Au2Pd9Mg10 [I4/mmm], (112)-oriented surface
functional: r²SCAN
surface energy per unit area: 1.15 J/m²

TlF [P2_13]
functional: HSE
calculated smallest valence-to-conduction band separation at the same k-point: 3.76 eV